Simulation summary

HSE06 on r2SCAN geometries run on Si₃Ge (space group P-4m2) with 12.5% of the Ge atoms replaced by C (1.5×10²¹ cm⁻³), ordered alloy, neutral dopants in a periodic supercell, undoped r2SCAN lattice parameters, without SOC (remark: not checked against measurements) finished: impurity scattering potential for electrons (rms matrix element times cell volume) at q = 1.14 Å⁻¹ and 0.20 eV from the conduction band edge = 11 eV Å³
transition-state theory on r2SCAN+rVV10 run on pristine Cu(111), reaction CH3O3S* + H2O → MeSO3H + OH* at a full inhibitor layer of methanesulfonic acid (bound by MeSO3H → CH3SO3* + ½ H2; 5.4 per nm²), 1.48 nm² surface unit cell, gas-phase pressure of 10 Pa (remark: this method missed its lab check on layers' densities and losses; other bonds change too) finished: log10(k_rev/s⁻¹) at 250 °C = 8.5, E_a,des of the gaseous product at 250 °C (Arrhenius) = 1.07 eV, log10 of the pre-exponential factor for product desorption in s⁻¹ at 250 °C = 17.8, log10 of the first-order rate constant for desorption of the gaseous product in s⁻¹ at 250 °C = 7.5, log10 of the reaction probability per impingement at T = 250 °C = -6.8
r2SCAN+rVV10 run on O-adsorbed RuAl(110) (θ = 8.0 O/nm², initially adsorbate-free surface), cell area 1.00 nm² (remark: a rebuilt layer, which a real surface needn't reach; from a provisional projection; r2SCAN+rVV10's magnetism here may be an artefact) finished: back-bond strength as mean ICOHP before modification, Ru–Al bonds that stay intact at surface Ru bonding to 1 added O = -1.95 eV, final-state average ICOHP of the unbroken back bonds to Al of surface Ru atoms having 1 added O neighbours = -1.33 eV
r2SCAN with HSE06 band edges run on anatase TiO₂, Cu_Ti (remark: this method missed its lab check on levels) finished: zero-phonon line energy E_ZPL for capture of a hole by the defect with charge -2 = 1.98 eV, Franck–Condon shift for hole capture at charge -2 = 0.86 eV, mean phonon energy ħω for hole capture at q = -2 = 46 meV, Huang–Rhys factor (lower bound) for hole capture in the -2 charge state = 18.9, classical hole capture barrier (q = -2) = 0.36 eV, photoluminescence linewidth at 300 K for recombination of a valence-band hole with the defect in charge state -2 = 0.56 eV
ωB97M-V//ωB97X-D3(BJ) run on fragmentation of an isolated FeI(CO)₄ molecule into FeI(CO)₃⁻ and CO upon electron attachment (remark: not checked against measurements; the double hybrid and the other functionals disagree; a ground state's spin is unsure) finished: thermochemical reaction threshold ΔE(0 K) = -1.64 eV
PBEsol ΔSCF on r2SCAN geometries run on Si2N2O (space group Cmc21), vacancy of N next to interstitial H, charge -2, atom: O with 2 Si at 1.59 to 1.78 Å, 2.4 Å from the defect (remark: such values missed their lab check) finished: O 1s core-level shift relative to the perfect crystal = -2.67 eV
HSE06 (relaxed in HSE06) run on substitutional nitrogen impurity (N_O) in amorphous In-Ga-Zn-O of composition In:Ga:Zn = 1:3:2, O site originally coordinated by three Ga at 1.86, 1.87 and 2.19 Å and one In at 2.30 Å (remark: a learned potential made the glass; not checked against measurements, and a related check on crystals missed; the RPA puts such levels lower in energy; one site in one model; includes a lasting rearrangement of the glass) finished: (+/-) CTL below the CBM = 1.06 eV
transition-state theory on rev-vdW-DF2//r2SCAN+rVV10 run on a-Al₂O₃ with an OH site density of 7.2 sites/nm², reaction Mo(CO)6 → Mo(CO)5* + CO at a full inhibitor layer of 2,2,6,6-tetramethyl-3,5-heptanedione (enol) (bound by Hthd + OH* → C11H19O2* + H2O; 1.8 per nm²), less one molecule per cell,, 1.11 nm² surface unit cell, gas-phase pressure of 10 Pa (remark: not checked against measurements; one patch of a glass that a learned potential made; the slab has a lower form; with estimated vibrations) finished: activation energy for reaction out of the adsorbed state from the Arrhenius equation at 250 °C = 1.13 eV, log10 k_fwd (k_fwd in s⁻¹, adsorbed reactant) at 250 °C = 0.9, log10(k_rev/s⁻¹) at 250 °C = 6.6, log10 of the reaction probability per impingement at T = 250 °C = -11.3
r2SCAN-D4//ωB97X-D3(BJ) run on gas-phase dissociative electron attachment e⁻ + iBu → Me2C=CH2 + H⁻, parent molecule: isobutyl radical (remark: not checked against measurements) finished: thermochemical reaction threshold ΔE(0 K) = 0.76 eV
DFT (r2SCAN) run on a-InGaZnO₄ model prepared by cooling at 270 K/ps, In atom (bonded to 6 O; 3.58 Å from the defect) at interstitial H (charge +1; as a hydroxyl; nearest metals Zn at 2.4 Å, In at 2.6 Å, Ga at 2.6 Å, In at 2.8 Å and In at 2.9 Å) (remark: not checked against measurements; a learned potential made the glass; without the cell's charged background, about 0.2 eV higher per unit of positive charge; with the core hole its sign may differ) finished: initial-state indium 1s core-electron binding energy minus its mean value in the film without defects = -0.12 eV, initial-state ΔBE(In 1s) vs. the same atom without the defect = 0.03 eV
scalar-relativistic r2SCAN run on isolated neutral Cs–Bi atom pair, lowest unrestricted SCF solution located finished: ⟨S²⟩(R = 1.5 Å) = 0.00, ⟨S²⟩(R = 1.6 Å) = 0.00, ⟨S²⟩(R = 1.8 Å) = 0.00, ⟨S²⟩(R = 2 Å) = 0.00, ⟨S²⟩(R = 2.2 Å) = 0.00, ⟨S²⟩(R = 2.4 Å) = 0.00
RPBE + defect scattering theory run on Al3Nb (space group I4/mmm), Si on Nb's site, D022 structure (remark: not checked against measurements; only the initial slope, as a whole at.% may add far less; may not be converged with the cell's size) finished: isotropic average of the dilute-limit defect resistivity per at.% = 535 μΩ cm per at.%
harmonic transition-state theory on rev-vdW-DF2 run on MoO(NH₂)Cl₂* rearrangement to MoO(HCl)(NH)Cl* over Mo/N-terminated β-Mo₂N(001) (remark: this method missed its lab check on barriers) finished: lg(k_fwd/s⁻¹) at 200 °C = -14.1, lg(k_fwd/s⁻¹) at 300 °C = -9.2, lg(k_fwd/s⁻¹) at 400 °C = -5.7, common logarithm of the rate constant of the back reaction in s⁻¹ at 300 °C = 10.1
r2SCAN+rVV10 run on freestanding (111)-oriented HfO₂ thin film 8 cation layers thick, cut from the ferroelectric orthorhombic Pca2_1 phase, 4 adsorbed H₂O per face in a 45 Å² cell, negative face given 1 H⁺ taken from the positive face, polar direction c (remark: not checked against measurements) finished: mean Bader charge of the cations in cation layer 1 from the face the polarization points toward = 2.66 e, mean Bader charge of the cations in cation layer 2 from the face the polarization points toward = 2.66 e, mean Bader charge of the cations in cation layer 3 from the face the polarization points toward = 2.66 e, mean Bader charge of the cations in cation layer 4 from the face the polarization points toward = 2.66 e, mean Bader charge of the cations in cation layer 5 from the face the polarization points toward = 2.66 e, mean Bader charge of the cations in cation layer 6 from the face the polarization points toward = 2.66 e
r2SCAN+rVV10 run on a free-standing (111) film of 5 cation layers cut from cubic (Fm-3m) ZrO2, with 4 H2O taken up on each face per 45 Å² cell (remark: not checked against measurements; the film left that phase as it relaxed, and what it became depends on the search) finished: half the slab's total excess 2D stress along the 7.18 Å lattice vector (tensile positive) = -0.60 N/m, excess stress per surface transverse to the 7.18 Å cell edge (positive values tensile) = -0.98 N/m, unsigned excess shear stress τ per film face along the cell's 7.18 Å side = 0.34 N/m
rev-vdW-DF2 run on BHF* → BF* + H* on W(110) finished: TS B···H distance (bond cleavage) = 1.57 Å, magnitude of the imaginary frequency at the transition state in the rigid-slab approximation = 201 cm-1, transition-state net Bader charge of the adsorbate = -0.72 e, zero-point energy correction to the forward activation energy = -0.07 eV